Relaxed structures from a DFT study of B on Al's site next to Zr on Al's site in AlN (P63mc)

They can include metastable forms and reference structures, such as a clean host or a free molecule. Learned potentials proposed many of the starting structures, and made any amorphous part.

A periodic cell (Al148BN150Zr, charge +1), relaxed in DD-r2SCAN (23.6% exact exchange):
300
Lattice="15.468 0 0 -7.734 13.3956 0 0 0 14.8518" pbc="T T T"
Al 3.113 1.746 0.004
Al 6.187 1.743 0.011
Al -0.007 1.801 0.003
Al 9.285 1.783 0.001
Al 12.374 1.781 -0.001
Al 7.718 4.434 0.001
Al -1.538 4.452 0.002
Al 4.64 4.454 0.002
Al 10.826 4.454 0
Al -3.061 7.082 0.007
Al 3.092 7.143 0
Al 6.173 7.134 -0.001
Al 9.247 7.085 0.004
Al 1.552 9.833 0.004
Al 4.622 9.825 0.003
Al 7.672 9.82 0.007
Al -1.513 9.869 0.007
Al -0.049 12.525 0.003
Al -6.166 12.585 0.008
B -3.073 12.582 0.028
N -3.097 12.515 1.682
N -0.002 1.789 1.892
N 3.092 1.784 1.887
N 6.194 1.785 1.892
N 9.284 1.787 1.89
N 12.375 1.785 1.889
N -1.546 4.465 1.892
N 1.548 4.465 1.888
N 4.641 4.464 1.891
N 7.732 4.461 1.891
N 10.828 4.467 1.89
N -3.093 7.143 1.891
N -0.002 7.15 1.888
N 3.093 7.146 1.89
N 6.187 7.144 1.891
N 9.278 7.143 1.89
N -1.553 9.827 1.885
N 1.546 9.826 1.892
N 4.638 9.824 1.892
N 7.733 9.822 1.89
N -6.184 12.511 1.886
N -0.005 12.508 1.885
N 3.091 12.502 1.887
N 6.193 12.5 1.887
N -4.638 9.826 1.95
Al 4.644 0.885 2.423
Al -1.565 11.629 2.419
Al 1.543 0.906 2.481
Al 7.74 0.897 2.476
Al 10.829 0.892 2.476
Al 13.921 0.893 2.476
Al 0.002 3.574 2.479
Al 3.095 3.572 2.472
Al 6.185 3.57 2.476
Al 9.281 3.57 2.477
Al 12.375 3.57 2.477
Al -1.54 6.246 2.482
Al 4.637 6.25 2.476
Al 7.726 6.243 2.481
Al 10.827 6.246 2.484
Al 1.547 6.251 2.473
Al -3.066 8.912 2.51
Al 0.004 8.934 2.477
Al 3.091 8.931 2.479
Al 6.178 8.928 2.483
Al 9.254 8.915 2.508
Al 1.543 11.613 2.472
Al 4.639 11.611 2.474
Al 7.735 11.612 2.478
Al -4.621 11.661 2.458
N 4.64 0.877 4.327
N -4.626 11.624 4.343
N -1.566 11.619 4.326
N 1.545 0.894 4.365
N 7.736 0.895 4.361
N 10.828 0.893 4.366
N 13.922 0.893 4.366
N 0.001 3.573 4.368
N 3.094 3.571 4.362
N 6.185 3.571 4.364
N 9.281 3.573 4.367
N 12.374 3.573 4.367
N -1.548 6.254 4.371
N 1.545 6.253 4.364
N 4.64 6.252 4.366
N 7.735 6.252 4.37
N 10.828 6.255 4.373
N -3.091 8.928 4.379
N -0.004 8.935 4.365
N 3.092 8.932 4.368
N 6.188 8.932 4.371
N 9.278 8.931 4.382
N 1.543 11.611 4.361
N 4.641 11.611 4.364
N 7.74 11.609 4.368
Al 3.098 1.784 4.936
Al 6.185 1.782 4.934
Al -4.638 9.832 4.948
Al -1.546 9.835 4.948
Al -6.183 12.507 4.949
Al -0.006 12.504 4.933
Al 3.091 12.503 4.95
Al -0.001 1.788 4.953
Al 9.281 1.786 4.952
Al 12.374 1.785 4.951
Al -1.547 4.464 4.953
Al 1.549 4.466 4.951
Al 4.639 4.465 4.95
Al 7.732 4.462 4.952
Al 10.827 4.463 4.953
Al -3.092 7.142 4.967
Al 0.001 7.147 4.953
Al 3.092 7.145 4.951
Al 6.185 7.143 4.954
Al 9.279 7.142 4.966
Al 1.546 9.827 4.95
Al 4.638 9.826 4.952
Al 7.73 9.826 4.965
Al -3.09 12.509 4.959
Al 6.187 12.504 4.951
N 0.002 1.786 6.843
N 3.097 1.786 6.828
N 6.185 1.784 6.828
N 9.279 1.785 6.843
N 12.374 1.786 6.842
N -1.547 4.466 6.843
N 1.548 4.466 6.842
N 4.64 4.464 6.841
N 7.733 4.464 6.843
N 10.827 4.465 6.843
N 0 7.147 6.843
N 3.093 7.145 6.842
N 6.186 7.144 6.843
N -4.64 9.829 6.844
N -1.55 9.828 6.841
N 1.545 9.826 6.841
N 4.64 9.825 6.842
N -6.182 12.502 6.842
N -3.095 12.503 6.845
N -0.004 12.502 6.827
N 3.092 12.503 6.841
N 6.188 12.503 6.842
N 9.28 7.148 6.856
N -3.094 7.15 6.857
N 7.736 9.824 6.855
Al 1.552 0.897 7.423
Al 4.641 0.901 7.42
Al 7.73 0.892 7.421
Al 10.827 0.893 7.425
Al 13.921 0.894 7.426
Al 0.002 3.573 7.425
Al 3.094 3.57 7.424
Al 6.186 3.568 7.423
Al 9.28 3.571 7.426
Al 12.374 3.571 7.425
Al 7.729 6.249 7.428
Al 10.827 6.248 7.429
Al -1.543 6.251 7.427
Al 1.547 6.252 7.426
Al 4.638 6.25 7.425
Al -3.095 8.938 7.438
Al 0 8.933 7.425
Al 3.092 8.931 7.424
Al 6.183 8.929 7.426
Al 9.285 8.935 7.439
Al -4.641 11.61 7.434
Al -1.542 11.613 7.422
Al 1.543 11.613 7.423
Al 4.639 11.611 7.426
Al 7.734 11.615 7.427
N 1.553 0.897 9.319
N 4.641 0.9 9.304
N 7.729 0.891 9.319
N 10.827 0.893 9.317
N 13.922 0.893 9.317
N 0.002 3.574 9.315
N 3.094 3.568 9.319
N 6.185 3.567 9.317
N 9.28 3.571 9.317
N 12.375 3.572 9.317
N 4.639 6.25 9.317
N 7.73 6.248 9.318
N 10.827 6.247 9.318
N -1.543 6.252 9.317
N 1.546 6.251 9.319
N -0.002 8.933 9.319
N 3.091 8.931 9.315
N 6.184 8.929 9.316
N 9.289 8.937 9.348
N -4.641 11.607 9.334
N -1.542 11.614 9.306
N 1.542 11.614 9.318
N 4.639 11.612 9.319
N 7.735 11.616 9.32
N -3.099 8.941 9.35
Al 0 1.789 9.895
Al 3.102 1.785 9.91
Al 6.183 1.784 9.907
Al 9.279 1.784 9.898
Al 12.374 1.785 9.899
Al -1.545 4.463 9.897
Al 1.549 4.464 9.901
Al 4.64 4.463 9.9
Al 7.731 4.459 9.899
Al 10.827 4.459 9.9
Al -3.092 7.134 9.89
Al 0.002 7.146 9.901
Al 3.093 7.145 9.899
Al 6.183 7.142 9.899
Al 9.278 7.132 9.893
Al -4.641 9.836 9.938
Al -1.535 9.84 9.902
Al 1.548 9.827 9.898
Al 4.635 9.825 9.898
Al 7.722 9.83 9.892
Al -6.19 12.512 9.899
Al -3.082 12.515 9.872
Al -0.003 12.504 9.91
Al 3.091 12.504 9.902
Al 6.184 12.506 9.902
N -3.077 12.521 11.743
N -0.001 1.789 11.786
N 3.112 1.774 11.812
N 6.178 1.776 11.807
N 9.279 1.783 11.79
N 12.374 1.784 11.792
N -1.545 4.461 11.788
N 1.552 4.462 11.795
N 4.641 4.463 11.792
N 7.728 4.454 11.792
N 10.827 4.461 11.793
N -3.091 7.13 11.781
N 3.093 7.146 11.792
N 6.185 7.143 11.793
N 9.276 7.128 11.784
N 0 7.151 11.796
N 1.549 9.829 11.789
N 4.634 9.826 11.789
N 7.716 9.83 11.782
N -1.534 9.852 11.801
N -6.185 12.515 11.797
N -0.016 12.5 11.811
N 3.088 12.501 11.796
N 6.19 12.502 11.799
N -4.64 9.848 11.913
Al -3.041 8.903 12.325
Al 9.229 8.904 12.329
Al 1.543 0.912 12.374
Al 4.652 0.863 12.411
Al 7.736 0.896 12.379
Al 10.827 0.893 12.374
Al 13.922 0.896 12.374
Al 0.002 3.573 12.373
Al 3.1 3.567 12.379
Al 6.181 3.562 12.378
Al 9.279 3.567 12.374
Al 12.376 3.568 12.375
Al -1.537 6.24 12.371
Al 4.636 6.247 12.375
Al 7.722 6.235 12.372
Al 10.827 6.242 12.37
Al 1.55 6.25 12.375
Al 0.011 8.94 12.374
Al 3.09 8.931 12.373
Al 6.17 8.928 12.37
Al -1.581 11.642 12.406
Al 1.538 11.612 12.378
Al 4.637 11.61 12.375
Al 7.739 11.614 12.371
Al -4.604 11.708 12.354
N -2.963 8.852 14.223
N 9.162 8.863 14.226
N 4.665 0.719 14.34
N 1.537 0.931 14.261
N 7.74 0.897 14.266
N 10.828 0.892 14.265
N 13.926 0.892 14.266
N 3.11 3.54 14.27
N 6.169 3.533 14.27
N 0.004 3.573 14.264
N 9.279 3.569 14.267
N 12.377 3.57 14.268
N -1.527 6.229 14.262
N 1.549 6.248 14.267
N 4.633 6.241 14.267
N 7.709 6.218 14.265
N 10.827 6.254 14.268
N 3.086 8.932 14.266
N 6.157 8.925 14.264
N 0.006 8.957 14.267
N 1.508 11.617 14.272
N 4.641 11.611 14.269
N 7.786 11.607 14.272
N -1.73 11.715 14.333
N -4.467 11.878 14.283
Zr -4.615 9.881 14.747
Al 1.556 4.454 14.849
Al 0.005 7.15 14.849
Al 3.08 12.505 14.849
Al 6.196 12.505 14.849

A periodic cell (Al148BN150Zr, net moment 1 μB), relaxed in DD-r2SCAN (23.6% exact exchange):
300
Lattice="15.468 0 0 -7.734 13.3956 0 0 0 14.8518" pbc="T T T"
Al 12.365 1.732 0.002
Al -0.001 1.795 0.003
Al 3.086 1.794 0
Al 6.17 1.833 -0.001
Al 9.319 1.779 -0.001
Al -1.552 4.455 -0.001
Al 1.542 4.472 0.001
Al 4.634 4.479 0.003
Al 10.837 4.462 0.005
Al -3.103 7.126 0.006
Al 3.103 7.134 0.006
Al 9.279 7.141 0
Al 0.006 7.158 0.003
Al -4.657 9.82 -0.001
Al -1.593 9.783 0.004
Al 1.637 9.826 0.002
Al 7.724 9.83 0.003
Al 4.62 9.864 0.004
Al -6.228 12.507 0.005
Al -3.181 12.509 0.015
B 3.182 12.46 0.032
Al 6.159 12.527 0.016
N 3.117 12.491 1.697
N 0.003 1.791 1.893
N 3.092 1.788 1.892
N 6.185 1.783 1.888
N 9.28 1.773 1.882
N 12.38 1.781 1.887
N -1.548 4.464 1.89
N 1.546 4.468 1.892
N 4.641 4.465 1.894
N 7.737 4.458 1.887
N 10.829 4.46 1.894
N -3.097 7.138 1.896
N 0 7.147 1.892
N 3.097 7.138 1.895
N 6.188 7.144 1.889
N 9.281 7.141 1.891
N -4.644 9.822 1.893
N -1.557 9.813 1.893
N 1.561 9.813 1.885
N 4.642 9.821 1.89
N 7.734 9.824 1.893
N -6.195 12.505 1.896
N -3.108 12.502 1.903
N 6.195 12.51 1.898
N 0.001 12.472 1.966
Al 10.833 0.861 2.411
Al 1.583 11.604 2.439
Al 4.635 11.617 2.426
Al 1.545 0.895 2.478
Al 4.638 0.893 2.481
Al 7.73 0.882 2.474
Al 13.926 0.897 2.477
Al 0 3.575 2.477
Al 3.092 3.574 2.477
Al 6.189 3.57 2.476
Al 9.283 3.561 2.471
Al 12.375 3.565 2.471
Al -1.547 6.25 2.475
Al 4.644 6.249 2.479
Al 7.734 6.246 2.471
Al 10.825 6.245 2.479
Al 1.547 6.252 2.478
Al -3.101 8.923 2.482
Al 0.003 8.935 2.471
Al 3.102 8.922 2.479
Al 6.188 8.93 2.473
Al 9.278 8.927 2.476
Al -4.652 11.607 2.484
Al -1.56 11.595 2.494
Al 7.731 11.609 2.48
N 10.829 0.872 4.324
N 1.573 11.61 4.342
N 4.632 11.615 4.332
N 1.546 0.893 4.369
N 4.641 0.892 4.373
N 7.733 0.895 4.366
N 13.925 0.895 4.364
N 0 3.573 4.368
N 3.093 3.573 4.368
N 6.188 3.569 4.367
N 9.283 3.565 4.362
N 12.375 3.569 4.362
N 7.734 6.248 4.364
N 10.826 6.248 4.369
N -1.546 6.25 4.367
N 1.547 6.252 4.368
N 4.642 6.25 4.369
N -3.096 8.927 4.373
N 0.002 8.935 4.366
N 3.097 8.926 4.366
N 6.188 8.93 4.364
N 9.279 8.928 4.368
N -4.645 11.608 4.374
N -1.555 11.602 4.38
N 7.733 11.607 4.369
Al 9.286 1.775 4.935
Al 12.37 1.779 4.931
Al 7.737 4.461 4.947
Al 10.828 4.46 4.948
Al 0.001 7.147 4.95
Al 1.553 9.827 4.943
Al 4.641 9.829 4.936
Al 0.008 12.497 4.926
Al 6.182 12.502 4.936
Al -0.001 1.787 4.953
Al 3.093 1.787 4.952
Al 6.19 1.784 4.955
Al -1.548 4.463 4.951
Al 1.546 4.466 4.952
Al 4.641 4.464 4.95
Al -3.094 7.14 4.953
Al 3.095 7.143 4.953
Al 6.189 7.144 4.95
Al 9.28 7.141 4.951
Al -4.643 9.821 4.955
Al -1.548 9.82 4.96
Al 7.733 9.822 4.952
Al -6.191 12.503 4.954
Al -3.096 12.5 4.959
Al 3.1 12.5 4.951
N -0.002 1.787 6.844
N 3.092 1.788 6.841
N 6.191 1.784 6.849
N 9.284 1.781 6.832
N 12.373 1.784 6.826
N -1.548 4.465 6.843
N 1.546 4.467 6.843
N 4.64 4.466 6.841
N 7.736 4.465 6.838
N 10.829 4.463 6.839
N -3.093 7.143 6.843
N 0 7.146 6.841
N 3.094 7.147 6.844
N 6.189 7.146 6.842
N 9.28 7.143 6.842
N -4.642 9.822 6.844
N 1.549 9.827 6.839
N 4.642 9.826 6.83
N 7.733 9.823 6.844
N -6.19 12.503 6.844
N 0.004 12.5 6.83
N 3.094 12.501 6.84
N 6.184 12.503 6.83
N -1.546 9.824 6.853
N -3.092 12.5 6.852
Al 1.545 0.894 7.427
Al 4.638 0.894 7.423
Al 7.74 0.886 7.428
Al 10.832 0.894 7.417
Al 13.917 0.891 7.422
Al -0.001 3.573 7.427
Al 3.093 3.574 7.426
Al 6.189 3.574 7.422
Al 9.282 3.569 7.419
Al 12.375 3.567 7.423
Al 10.827 6.249 7.424
Al -1.545 6.251 7.428
Al 1.546 6.253 7.427
Al 4.642 6.253 7.425
Al 7.734 6.251 7.426
Al -3.095 8.929 7.427
Al 0.005 8.931 7.427
Al 3.098 8.935 7.424
Al 6.185 8.932 7.426
Al 9.279 8.929 7.428
Al -4.644 11.608 7.427
Al -1.539 11.613 7.433
Al 1.544 11.611 7.429
Al 4.644 11.608 7.42
Al 7.729 11.611 7.425
N 1.544 0.895 9.317
N 4.635 0.896 9.31
N 7.74 0.888 9.336
N 10.834 0.895 9.3
N 13.917 0.892 9.318
N -0.001 3.574 9.319
N 3.092 3.575 9.316
N 6.188 3.579 9.31
N 9.282 3.572 9.311
N 12.376 3.567 9.317
N -1.544 6.252 9.32
N 1.546 6.255 9.319
N 4.642 6.255 9.315
N 7.734 6.252 9.319
N 10.827 6.251 9.315
N -3.096 8.93 9.316
N 0.007 8.932 9.318
N 3.099 8.937 9.319
N 6.183 8.934 9.321
N 9.279 8.931 9.319
N -4.646 11.609 9.316
N -1.536 11.617 9.34
N 1.541 11.614 9.327
N 4.645 11.608 9.304
N 7.728 11.612 9.318
Al -0.003 1.787 9.9
Al 3.09 1.789 9.901
Al 6.179 1.793 9.884
Al 9.3 1.788 9.896
Al 12.371 1.782 9.911
Al -1.548 4.465 9.904
Al 1.546 4.468 9.902
Al 4.639 4.469 9.897
Al 7.737 4.465 9.9
Al 10.83 4.465 9.898
Al -3.094 7.143 9.9
Al 0.001 7.148 9.909
Al 3.095 7.147 9.898
Al 6.187 7.148 9.903
Al 9.281 7.144 9.901
Al -4.643 9.824 9.902
Al -1.546 9.816 9.895
Al 1.552 9.825 9.906
Al 4.642 9.835 9.913
Al 7.732 9.826 9.902
Al -6.193 12.504 9.901
Al -3.102 12.508 9.894
Al 0.01 12.504 9.949
Al 3.102 12.506 9.88
Al 6.18 12.502 9.91
N 3.11 12.505 11.745
N -0.004 1.789 11.791
N 3.087 1.79 11.792
N 6.166 1.804 11.765
N 9.319 1.79 11.784
N 12.365 1.775 11.809
N -1.55 4.465 11.797
N 1.544 4.471 11.793
N 4.636 4.472 11.787
N 7.739 4.462 11.794
N 10.834 4.467 11.787
N -3.095 7.139 11.789
N 3.096 7.145 11.788
N 9.281 7.144 11.793
N 0.001 7.157 11.804
N 6.187 7.151 11.796
N -4.644 9.824 11.794
N -1.552 9.804 11.779
N 1.562 9.821 11.799
N 4.641 9.847 11.814
N 7.733 9.827 11.793
N -6.201 12.506 11.791
N -3.111 12.508 11.778
N 6.174 12.502 11.806
N 0.016 12.516 11.903
Al 7.735 0.97 12.33
Al 10.833 0.845 12.41
Al 1.541 0.896 12.377
Al 4.636 0.896 12.371
Al 13.922 0.895 12.382
Al -0.001 3.575 12.376
Al 3.091 3.577 12.375
Al 6.18 3.584 12.373
Al 9.295 3.573 12.376
Al 12.371 3.564 12.38
Al 10.828 6.248 12.376
Al -1.547 6.254 12.379
Al 1.548 6.257 12.378
Al 4.641 6.254 12.376
Al 7.734 6.252 12.377
Al -3.103 8.92 12.375
Al 3.108 8.923 12.379
Al 6.185 8.94 12.382
Al 9.276 8.93 12.378
Al 0.007 8.953 12.388
Al -4.657 11.612 12.377
Al -1.592 11.575 12.358
Al 1.634 11.589 12.403
Al 4.615 11.638 12.42
Al 7.721 11.612 12.38
N 7.731 1.093 14.185
N -1.76 11.524 14.229
N 10.838 0.696 14.331
N 1.541 0.897 14.269
N 4.635 0.898 14.267
N 13.932 0.901 14.269
N 12.365 3.539 14.272
N 0 3.577 14.267
N 3.089 3.58 14.268
N 6.171 3.606 14.262
N 9.311 3.569 14.266
N 10.824 6.241 14.267
N -1.545 6.252 14.272
N 1.547 6.259 14.269
N 4.643 6.255 14.266
N 7.732 6.253 14.268
N -3.123 8.895 14.266
N 3.127 8.899 14.264
N 9.266 8.928 14.269
N 0.022 8.977 14.286
N 6.172 8.956 14.272
N -4.704 11.608 14.268
N 1.968 11.633 14.301
N 7.693 11.614 14.271
N 4.539 11.716 14.345
Zr 0.056 12.441 14.65
Al 7.742 4.459 14.845
Al 6.183 7.156 14.849

A periodic cell (Al148BN150Zr, charge -1, net moment 2 μB), relaxed in DD-r2SCAN (23.6% exact exchange):
300
Lattice="15.468 0 0 -7.734 13.3956 0 0 0 14.8518" pbc="T T T"
Al -0.015 1.786 0.004
Al 3.08 1.791 0.003
Al 6.162 1.8 0.007
Al 9.239 1.792 0.021
Al 1.535 4.472 0
Al 4.629 4.474 0.003
Al 7.733 4.458 0.001
Al 10.824 4.45 0.002
Al -3.09 7.142 -0.001
Al 6.203 7.124 0.001
Al 9.288 7.135 -0.001
Al 3.086 7.157 0.004
Al -4.629 9.821 -0.001
Al -1.536 9.833 0.001
Al -6.162 12.499 0.001
Al -3.088 12.506 0.001
Al -0.027 12.536 0.021
B 2.597 12.789 0.015
N 2.688 12.737 1.446
N 4.649 9.61 1.829
N 6.376 12.601 1.829
N 0.004 1.816 1.891
N 3.086 1.793 1.892
N 6.167 1.797 1.894
N 9.244 1.834 1.903
N 12.357 1.772 1.866
N -1.558 4.465 1.886
N 1.537 4.47 1.89
N 4.63 4.468 1.892
N 7.728 4.466 1.89
N 10.822 4.466 1.891
N -3.094 7.144 1.889
N 3.069 7.126 1.891
N 6.208 7.106 1.889
N 9.287 7.139 1.892
N -0.006 7.154 1.886
N -4.633 9.821 1.892
N -1.55 9.827 1.891
N 1.55 9.845 1.866
N 7.742 9.819 1.886
N -6.144 12.504 1.889
N -3.097 12.507 1.89
N -0.06 12.51 1.903
Zr 4.44 11.725 2.082
Al 1.536 0.894 2.471
Al 4.628 0.896 2.477
Al 7.714 0.904 2.482
Al 10.795 0.899 2.475
Al 13.928 0.904 2.491
Al -0.004 3.581 2.477
Al 3.084 3.578 2.475
Al 6.178 3.581 2.477
Al 9.269 3.589 2.49
Al 12.366 3.559 2.464
Al 7.742 6.242 2.48
Al 10.831 6.249 2.476
Al -1.548 6.252 2.47
Al 1.536 6.25 2.477
Al 4.634 6.26 2.471
Al -3.09 8.928 2.476
Al 0.007 8.944 2.464
Al 3.087 8.918 2.491
Al 6.202 8.893 2.478
Al 9.284 8.928 2.473
Al -4.628 11.607 2.48
Al -1.568 11.611 2.49
Al 1.525 11.634 2.475
Al 7.773 11.615 2.478
N 1.544 0.895 4.368
N 4.631 0.895 4.37
N 7.716 0.903 4.373
N 10.798 0.919 4.37
N 13.925 0.905 4.377
N -0.003 3.578 4.37
N 3.087 3.576 4.368
N 6.18 3.578 4.37
N 9.273 3.583 4.378
N 12.371 3.568 4.359
N 7.739 6.246 4.372
N 10.831 6.249 4.368
N -1.547 6.251 4.364
N 1.54 6.251 4.37
N 4.637 6.252 4.368
N -3.09 8.928 4.368
N 0.001 8.935 4.359
N 3.085 8.921 4.377
N 6.203 8.909 4.367
N 9.287 8.927 4.367
N -4.634 11.608 4.372
N -1.56 11.611 4.378
N 1.51 11.622 4.37
N 7.761 11.606 4.367
N 4.697 11.576 4.46
Al 3.086 1.79 4.95
Al 12.365 1.776 4.946
Al -1.553 4.463 4.948
Al 4.633 4.47 4.95
Al -3.092 7.143 4.95
Al -0.001 7.15 4.948
Al 1.551 9.837 4.946
Al 4.652 9.822 4.939
Al 7.733 9.824 4.948
Al 3.137 12.477 4.858
Al 6.194 12.492 4.939
Al -0.004 1.789 4.955
Al 6.175 1.793 4.953
Al 9.266 1.792 4.958
Al 1.541 4.469 4.953
Al 7.729 4.467 4.958
Al 10.827 4.461 4.951
Al 3.089 7.146 4.955
Al 6.189 7.139 4.953
Al 9.283 7.143 4.95
Al -4.638 9.822 4.95
Al -1.544 9.825 4.951
Al -6.182 12.503 4.953
Al -3.098 12.506 4.958
Al -0.013 12.512 4.958
N 0.001 1.792 6.848
N 3.09 1.79 6.842
N 6.178 1.791 6.844
N 9.27 1.79 6.849
N 12.372 1.785 6.841
N -1.551 4.466 6.842
N 1.542 4.467 6.845
N 4.635 4.466 6.842
N 7.73 4.464 6.848
N 10.828 4.464 6.844
N -3.093 7.144 6.842
N -0.003 7.147 6.842
N 3.089 7.14 6.848
N 6.19 7.137 6.846
N 9.283 7.141 6.842
N -4.637 9.822 6.842
N -1.546 9.824 6.844
N 1.546 9.825 6.841
N 4.644 9.797 6.848
N 7.738 9.821 6.844
N -6.18 12.504 6.846
N -3.095 12.506 6.848
N -0.01 12.51 6.849
N 3.089 12.505 6.811
N 6.211 12.512 6.848
Al 1.544 0.894 7.425
Al 4.635 0.896 7.427
Al 7.726 0.897 7.426
Al 10.823 0.88 7.405
Al 13.92 0.889 7.425
Al -0.004 3.574 7.426
Al 3.089 3.575 7.426
Al 6.181 3.575 7.427
Al 9.279 3.571 7.426
Al 12.372 3.566 7.426
Al 10.829 6.249 7.425
Al -1.547 6.251 7.426
Al 1.543 6.253 7.426
Al 4.638 6.252 7.425
Al 7.735 6.25 7.426
Al -3.091 8.93 7.425
Al 0.004 8.935 7.426
Al 3.096 8.933 7.425
Al 6.187 8.927 7.426
Al 9.282 8.929 7.423
Al -4.639 11.609 7.426
Al -1.547 11.611 7.426
Al 1.556 11.62 7.405
Al 4.644 11.607 7.368
Al 7.736 11.611 7.426
N 1.546 0.895 9.315
N 4.636 0.896 9.318
N 7.726 0.897 9.316
N 10.824 0.889 9.306
N 13.917 0.892 9.323
N -0.004 3.574 9.318
N 3.089 3.574 9.318
N 6.182 3.575 9.318
N 9.28 3.572 9.318
N 12.373 3.568 9.319
N 7.737 6.248 9.317
N 10.831 6.249 9.317
N -1.546 6.25 9.32
N 1.543 6.253 9.318
N 4.638 6.251 9.315
N -3.09 8.929 9.317
N 0.002 8.933 9.319
N 3.093 8.934 9.323
N 6.192 8.926 9.32
N 9.288 8.926 9.313
N -4.636 11.608 9.317
N -1.547 11.61 9.318
N 1.549 11.615 9.306
N 4.649 11.604 9.28
N 7.74 11.607 9.32
Al -0.004 1.784 9.897
Al 3.088 1.788 9.902
Al 6.182 1.789 9.901
Al 9.28 1.781 9.89
Al 12.365 1.778 9.898
Al -1.551 4.463 9.903
Al 1.542 4.468 9.901
Al 4.636 4.468 9.902
Al 7.733 4.463 9.9
Al 10.827 4.462 9.9
Al -3.093 7.144 9.902
Al 0 7.149 9.903
Al 3.093 7.148 9.897
Al 6.188 7.142 9.897
Al 9.283 7.142 9.899
Al -4.637 9.822 9.899
Al -1.545 9.825 9.9
Al 1.549 9.835 9.898
Al 4.646 9.836 9.901
Al 7.74 9.82 9.894
Al -6.185 12.503 9.897
Al -3.093 12.504 9.9
Al 0.004 12.506 9.89
Al 3.115 12.49 9.878
Al 6.179 12.491 9.901
N -0.002 1.787 11.784
N 3.088 1.79 11.793
N 6.179 1.791 11.792
N 9.275 1.778 11.783
N 12.353 1.772 11.797
N -1.556 4.461 11.796
N 1.54 4.469 11.792
N 4.634 4.468 11.793
N 7.733 4.458 11.79
N 10.825 4.46 11.79
N -3.092 7.143 11.792
N 3.092 7.146 11.784
N 6.19 7.132 11.782
N 9.286 7.139 11.79
N -0.001 7.154 11.796
N -4.633 9.822 11.79
N -1.544 9.828 11.79
N 1.548 9.849 11.797
N 4.651 9.829 11.799
N 7.749 9.815 11.779
N -6.175 12.506 11.782
N -3.088 12.507 11.79
N 0.004 12.511 11.783
N 3.126 12.483 11.762
N 6.188 12.491 11.799
Al 10.808 0.848 12.352
Al 1.541 0.892 12.376
Al 4.633 0.896 12.377
Al 7.724 0.899 12.375
Al 13.917 0.885 12.36
Al -0.005 3.569 12.376
Al 3.087 3.576 12.378
Al 6.181 3.576 12.377
Al 9.28 3.562 12.368
Al 12.365 3.556 12.377
Al 7.737 6.246 12.373
Al 10.83 6.245 12.376
Al -1.546 6.25 12.378
Al 1.547 6.256 12.376
Al 4.639 6.257 12.376
Al -3.087 8.931 12.376
Al 0.009 8.947 12.377
Al 3.098 8.937 12.36
Al 6.201 8.923 12.361
Al 9.289 8.926 12.376
Al -4.634 11.609 12.373
Al -1.539 11.615 12.368
Al 1.575 11.648 12.352
Al 7.748 11.601 12.361
Al 4.646 11.606 12.485
N 10.724 0.745 14.249
N 13.916 0.897 14.236
N 3.088 8.932 14.236
N 6.236 8.882 14.237
N 7.8 11.591 14.237
N 1.623 11.773 14.249
N 1.539 0.894 14.268
N 4.628 0.897 14.268
N 7.701 0.912 14.27
N 12.349 3.522 14.267
N -0.007 3.573 14.263
N 3.084 3.577 14.268
N 6.177 3.581 14.268
N 9.281 3.558 14.259
N -1.543 6.249 14.269
N 7.749 6.233 14.261
N 10.836 6.238 14.267
N 1.542 6.257 14.263
N 4.636 6.257 14.268
N -3.078 8.929 14.267
N 9.302 8.918 14.265
N 0.031 8.977 14.267
N -4.617 11.605 14.261
N -1.535 11.616 14.259
N 4.748 11.547 14.367
Al 12.337 1.701 14.839
Al -1.562 4.447 14.847
Al 0.008 7.167 14.847
Al 4.679 9.757 14.81
Al 7.747 9.816 14.842
Al 1.601 9.898 14.839
Al 6.264 12.502 14.81
